DFT results

[PBEsol] Hf4Ni7Ge6 [Im-3m], pressurized to 2.5 GPa: density of states N(E) averaged over approximately E_F ± 0.4 eV = 0.731 states/eV per atom
[HSE06] HfPt6Al [Amm2]: density of states N(E) averaged over approximately E_F ± 0.4 eV = 0.378 states/eV per atom
[PBEsol] Ti2NbSn [P42/mmc], on the lattice of Ti2VSn: density of states N(E) averaged over approximately E_F ± 0.4 eV = 1.351 states/eV per atom
[optPBE-vdW] In5Zn [Pmma], using the Mg5Zn cell parameters: density of states N(E) averaged over approximately E_F ± 0.4 eV = 0.453 states/eV per atom
[PBEsol] Sc4Ni6SiGe [P-3m1], +0.8% axial strain in the [11-20] direction: density of states N(E) averaged over approximately E_F ± 0.4 eV = 0.623 states/eV per atom, elastic strain energy = 0.658 meV atom⁻¹, uniaxial tensile stress (negative in compression) = 1.855 GPa
[LDA] HfTa2W8 [C2/m], +1.5% axial strain in the [001] direction: density of states N(E) averaged over approximately E_F ± 0.4 eV = 0.516 states/eV per atom
[LDA] TaSn2Pt2Te10 [C2/m]: density of states N(E) averaged over approximately E_F ± 0.4 eV = 0.509 states/eV per atom
[HSEsol+SOC] LaCu3O4 [Pm-3n], pressurized to 12 GPa: density of states N(E) averaged over approximately E_F ± 0.4 eV = 0.289 states/eV per atom
[PBEsol] Co4NiVS8 [R3m], +1% biaxial strain in the (0001) plane: density of states N(E) averaged over approximately E_F ± 0.4 eV = 0.516 states/eV per atom, spin polarization near E_F = -7.13 %, maximum atom-resolved spin moment = 0.644 Bohr magnetons, elastic strain energy = 1.997 meV atom⁻¹, mean in-plane stress σ_∥ (positive = tensile) = 2.261 GPa
[vdW-DF] HfCoGe [Pnma], +1.5% axial strain in the [010] direction: density of states N(E) averaged over approximately E_F ± 0.4 eV = 0.708 states/eV per atom
[OFR2] Al3B4N4P3 [Imm2] (remark: doubtful): density of states N(E) averaged over approximately E_F ± 0.4 eV = 0.135 states/eV per atom
[HSE06] HfNb3In2 [P1]: density of states N(E) averaged over approximately E_F ± 0.4 eV = 0.538 states/eV per atom